H-transfer step from adsorbed Ir(CH2CHCH2)(CO)3 to the Ir(100) surface, Ir(CH2CHCH2)(CO)3* → Ir(CH2CHCH)(CO)3* + H* | harmonic transition-state theory on rev-vdW-DF2 (remark: this method missed its lab check on barriers; it probably has a faster way to split) | log10 of the forward rate constant in s⁻¹ (200 °C): 9.5 | log10 of the forward rate constant in s⁻¹ (300 °C): 10.1 | log10 of the forward rate constant in s⁻¹ (400 °C): 10.5 | log10 of the backward rate constant in s⁻¹ (300 °C, per site at unit coverages): 4.3 | log10 of the reaction probability per collision from the gas (300 °C): 0.0